Relaxed structures from a DFT study of the reaction O-H* + SbI3 → O-SbI2* + HI (first ligand exchange) on α-cristobalite SiO2(101) with 4.9 single silanols per nm²

They can include metastable forms and reference structures, such as a clean host or a free molecule. Learned potentials proposed many of the starting structures, and made any amorphous part.

A slab (H15I2O64SbSi32), relaxed in r2SCAN+rVV10 with the first 40 atoms held:
114
Lattice="12.8567 0 0 -2.0524 12.6918 0 0 0 27.5" pbc="T T F"
H 7.08 2.814 6
H 3.353 5.987 6
H -0.375 9.16 6
H 8.755 12.333 6
H 1.73 0.184 6.474
H 10.859 3.357 6.474
H 7.132 6.53 6.474
H 3.405 9.703 6.474
O 5.86 1.102 7.332
O 2.133 4.275 7.332
O 11.262 7.448 7.332
O 7.535 10.621 7.332
Si 6.589 2.542 7.355
Si 2.862 5.715 7.355
Si -0.866 8.888 7.355
Si 8.264 12.061 7.355
Si 2.254 0.294 7.843
O 9.266 0.518 7.774
Si 11.383 3.467 7.843
O 5.539 3.691 7.774
Si 7.656 6.64 7.843
O 1.812 6.864 7.774
Si 3.929 9.813 7.843
O 10.942 10.037 7.774
O 0 2.816 7.898
O 9.129 5.989 7.898
O 5.402 9.162 7.898
O 1.675 12.335 7.898
Si 5.232 0.017 8.345
O 2.383 1.84 8.29
Si 1.505 3.19 8.345
O 11.512 5.013 8.29
Si 10.634 6.363 8.345
O 7.785 8.186 8.29
Si 6.907 9.536 8.345
O 4.058 11.358 8.29
O 7.806 2.577 8.414
O 4.078 5.75 8.414
O 0.351 8.923 8.414
O 9.48 12.096 8.414
Si 10.774 11.237 8.848
Si 9.104 1.718 8.851
O 10.408 2.672 8.865
Si 5.38 4.894 8.852
O 6.681 5.849 8.863
Si 1.651 8.067 8.857
O 2.954 9.021 8.863
O -0.776 12.19 8.867
O 5.259 0.661 9.826
O 1.518 3.795 9.842
O 10.663 7.005 9.823
O 6.938 10.186 9.818
O 8.903 1.135 10.344
O 10.528 10.651 10.331
O 5.204 4.326 10.354
O 1.473 7.511 10.365
O 9.271 5.294 11.237
O 5.511 8.486 11.211
O 1.75 11.677 11.196
Si 4.591 0.398 11.269
O 0.066 2.168 11.328
Si 0.878 3.57 11.303
Si 10.01 6.734 11.269
Si 6.279 9.91 11.258
O 3.588 1.609 11.636
O -0.116 4.796 11.638
O 8.961 7.911 11.618
O 5.241 11.095 11.611
Si 11.057 10.814 11.85
Si 9.4 1.313 11.874
Si 5.705 4.529 11.882
Si 1.956 7.726 11.9
O -0.324 10.183 11.971
O 10.865 0.668 12.081
O 7.179 3.921 12.112
O 3.43 7.115 12.135
O 9.538 2.871 12.273
O 5.803 6.09 12.279
O 2.064 9.289 12.293
Si 1.185 10.644 12.318
O -1.672 12.373 12.261
O 5.75 0.383 12.402
Si 12.403 1.057 12.384
O 2.052 3.579 12.418
Si 8.729 4.265 12.374
O 11.174 6.781 12.391
Si 4.98 7.475 12.371
O 7.445 9.934 12.378
O 8.345 0.536 12.825
Si 3.395 2.748 12.775
O 4.67 3.733 12.832
Si -0.357 5.936 12.765
O 0.914 6.929 12.849
Si 8.747 9.052 12.75
O 10.039 10.022 12.827
Si 5.029 12.223 12.751
O 1.251 11.402 13.73
O 8.95 4.945 13.837
O 5.209 8.196 13.815
O -0.202 1.712 13.859
O 3.235 2.072 14.248
H 9.853 4.911 14.181
O -0.722 5.247 14.195
H 6.109 8.153 14.169
O 8.373 8.363 14.177
O 4.746 11.514 14.193
H 4.906 10.564 14.27
H 8.786 7.522 14.394
H 2.332 1.896 14.538
H -0.206 4.487 14.478
H -0.106 1.097 14.598
Sb 2.03 12.004 15.398
I 2.461 9.49 16.4
I -0.509 12.458 16.508

A slab (H15I2O64SbSi32), relaxed in r2SCAN+rVV10 with the first 40 atoms held:
114
Lattice="12.8567 0 0 -2.0524 12.6918 0 0 0 27.5" pbc="T T F"
H 7.08 2.814 6
H 3.353 5.987 6
H -0.375 9.16 6
H 8.755 12.333 6
H 1.73 0.184 6.474
H 10.859 3.357 6.474
H 7.132 6.53 6.474
H 3.405 9.703 6.474
O 5.86 1.102 7.332
O 2.133 4.275 7.332
O 11.262 7.448 7.332
O 7.535 10.621 7.332
Si 6.589 2.542 7.355
Si 2.862 5.715 7.355
Si -0.866 8.888 7.355
Si 8.264 12.061 7.355
Si 2.254 0.294 7.843
O 9.266 0.518 7.774
Si 11.383 3.467 7.843
O 5.539 3.691 7.774
Si 7.656 6.64 7.843
O 1.812 6.864 7.774
Si 3.929 9.813 7.843
O 10.942 10.037 7.774
O 0 2.816 7.898
O 9.129 5.989 7.898
O 5.402 9.162 7.898
O 1.675 12.335 7.898
Si 5.232 0.017 8.345
O 2.383 1.84 8.29
Si 1.505 3.19 8.345
O 11.512 5.013 8.29
Si 10.634 6.363 8.345
O 7.785 8.186 8.29
Si 6.907 9.536 8.345
O 4.058 11.358 8.29
O 7.806 2.577 8.414
O 4.078 5.75 8.414
O 0.351 8.923 8.414
O 9.48 12.096 8.414
Si 9.103 1.722 8.844
O 10.411 2.669 8.867
Si 5.375 4.894 8.85
O 6.683 5.843 8.865
Si 1.647 8.067 8.851
O 2.955 9.016 8.865
Si 10.777 11.239 8.851
O -0.773 12.19 8.866
O 5.284 0.63 9.836
O 1.557 3.786 9.846
O 10.686 6.975 9.836
O 6.947 10.156 9.836
O 8.873 1.154 10.335
O 5.153 4.337 10.349
O 1.414 7.514 10.347
O 10.556 10.68 10.349
O 5.617 8.381 11.238
O 1.851 11.583 11.247
Si 4.669 0.314 11.289
O 0.211 2.061 11.295
Si 0.972 3.49 11.32
O 9.363 5.228 11.284
Si 10.115 6.66 11.31
Si 6.356 9.816 11.295
O 3.631 1.486 11.674
O -0.063 4.662 11.702
O 9.055 7.817 11.695
O 5.279 10.955 11.701
Si 9.443 1.281 11.839
O 10.915 0.626 11.917
O 7.214 3.831 11.912
Si 5.736 4.464 11.852
O 3.467 6.998 11.902
Si 1.988 7.64 11.854
O -0.263 10.167 11.948
Si -1.741 10.802 11.862
Si 12.42 1.025 12.348
Si 4.977 7.369 12.337
O 2.115 9.184 12.34
O 5.85 0.308 12.398
O 9.547 2.808 12.351
O 2.152 3.476 12.426
Si 8.723 4.2 12.364
O 5.829 5.998 12.356
O 11.297 6.681 12.404
O 7.539 9.842 12.395
Si 1.254 10.552 12.353
O -1.636 12.342 12.36
O 8.458 0.431 12.797
Si 3.483 2.643 12.798
O 4.765 3.623 12.833
Si -0.249 5.822 12.824
O 1.014 6.83 12.844
Si 8.854 8.983 12.791
O 10.121 9.986 12.838
Si 5.12 12.153 12.768
O 12.464 1.779 13.793
O 5.062 8.029 13.82
O 1.382 11.191 13.84
O 8.802 4.802 13.865
H 4.623 8.876 13.944
H 8.687 5.747 14.019
H 1.097 12.101 13.979
O 8.663 8.211 14.207
O 4.951 11.479 14.244
O 3.33 1.926 14.252
H -0.557 4.224 14.331
O -0.411 5.174 14.293
H 12.04 1.336 14.534
H 4.053 2.073 14.868
H 8.394 8.723 14.973
I 7.115 2.05 15.718
I 8.15 11.846 15.791
Sb 5.402 12.052 16.044
